Computed values

crystal  space group  system  theory  result  measured
MgAl2  Fd-3m  -0.75% biaxial strain in the (001) plane  MEAM (force field)  lowest ω_opt(Γ) (< 0 if imaginary) 125.8 cm⁻¹  -
La2CdPb  Amm2  -  PET-OMAD-S (machine-learned potential)  lowest ω_opt(Γ) (< 0 if imaginary) 46.25 cm⁻¹  -
InScAl2O6  Imm2  -  PBEsol  lowest ω_opt(Γ) (< 0 if imaginary) -79.17 cm⁻¹; mean high-frequency relative permittivity 4.483; isotropically averaged refractive index n(λ → ∞) 2.117  -
WPdGe2  P21  -  PET-OMat-S (machine-learned potential)  lowest ω_opt(Γ) (< 0 if imaginary) 87.38 cm⁻¹  -
InSe  -  sheet  WC  lowest ω_opt(Γ) (< 0 if imaginary) 34.65 cm⁻¹  -
PbSiPAs  R3m  -  LDA  lowest ω_opt(Γ) (< 0 if imaginary) 52.94 cm⁻¹  -
V3Al2N  P4132  -  PET-OMat-S (machine-learned potential)  lowest ω_opt(Γ) (< 0 if imaginary) 154.4 cm⁻¹  -
BaPbHf2O6  P4/mmm  -4.5% biaxial strain parallel to (001), zero out-of-plane strain  MACE-MPA-0 (machine-learned potential)  lowest ω_opt(Γ) (< 0 if imaginary) -57.57 cm⁻¹  -
ordered In0.5Ga0.5S0.5Se0.5  P-6m2  4 GPa  MACE-MPA-0+D3(BJ) (machine-learned potential)  lowest ω_opt(Γ) (< 0 if imaginary) 12.24 cm⁻¹  -
TaMoSe4  -  2D sheet  PBE  lowest ω_opt(Γ) (< 0 if imaginary) 68.89 cm⁻¹  -
TaSbO5  I4mm  -  PBE  lowest ω_opt(Γ) (< 0 if imaginary) -151.4 cm⁻¹  -
AlPb2TaO6  Amm2  -  PBE  lowest ω_opt(Γ) (< 0 if imaginary) 26.76 cm⁻¹  -
Au2I3  R-3c  -  PET-MAD-S 1.6 (machine-learned potential)  lowest ω_opt(Γ) (< 0 if imaginary) -62.86 cm⁻¹  -
InGa4P2As3  R3m  -  PET-MAD-S 1.6 (machine-learned potential)  lowest ω_opt(Γ) (< 0 if imaginary) 42.20 cm⁻¹  -
hafnium(IV) sulfide (HfS2)  -  2D sheet  PBEsol  lowest ω_opt(Γ) (< 0 if imaginary) 155.8 cm⁻¹  -
α-beryllium monoxide  -  [0001]–[11-20] shear strain: +1.12%  PBEsol  lowest ω_opt(Γ) (< 0 if imaginary) 323.6 cm⁻¹; mean high-frequency relative permittivity 3.124  unstrained BeO (P63mc): electronic permittivity 2.9 (square of refractive index)
Ge4WPbO8  P2/m  -  PET-MAD-S 1.6 (machine-learned potential)  lowest ω_opt(Γ) (< 0 if imaginary) -78.30 cm⁻¹  -
NbWS4  P-6m2  -  r2SCAN+D3(BJ)-ATM  lowest ω_opt(Γ) (< 0 if imaginary) 24.29 cm⁻¹  -
BiPb2TaO6  Fm-3m  -  MACE-MPA-0 (machine-learned potential)  lowest ω_opt(Γ) (< 0 if imaginary) -209.9 cm⁻¹  -
La3Pt3As4  I-43d  -  PET-MAD-S 1.6 (machine-learned potential)  lowest ω_opt(Γ) (< 0 if imaginary) 48.36 cm⁻¹  -
AlBNAs  P-6m2  3 GPa  PET-OMAD-S+D3(BJ) (machine-learned potential)  lowest ω_opt(Γ) (< 0 if imaginary) -206.3 cm⁻¹  -
Hf3ZrO8  P-42m  +2% biaxial strain in the (001) plane, other dimensions held  PBEsol  lowest ω_opt(Γ) (< 0 if imaginary) -25.64 cm⁻¹; mean high-frequency relative permittivity 5.261; isotropically averaged refractive index n(λ → ∞) 2.294; Δn (ne − no) -0.155  -
ordered In0.75Ga0.25As0.75Sb0.25  Amm2  -  PBEsol  lowest ω_opt(Γ) (< 0 if imaginary) 27.32 cm⁻¹  -
Sr2HfSiO6  Fm-3m  -  r2SCAN  lowest ω_opt(Γ) (< 0 if imaginary) 98.11 cm⁻¹; mean high-frequency relative permittivity 3.932; isotropically averaged refractive index n(λ → ∞) 1.983; Δn (ne − no) 0.000  -